crystal	symmetry	theory	density of states within about 0.2 eV of the Fermi level [states/eV per atom]	mean Fermi velocity [10⁵ m/s]
TiTaWMo	Pm	r2SCAN+rVV10	0.950	4.141